According to HSE06 ΔSCF on r2SCAN+rVV10 geometries, a surface Hf atom (bonded to 6 O, and to S of the adsorbate; 1.1 Å below the adsorbate-free surface's top heavy atom) beside intact adsorbed BuSH on clean (1̄11)-oriented monoclinic HfO₂ surface (adsorption density 0.76 nm⁻²) (remark: its lab check passed, but had no case like this; less sure for a transition metal in a compound) has a Hf 4f7/2 chemical shift referenced to the substrate's own Hf 4f7/2 line of 0.18 eV.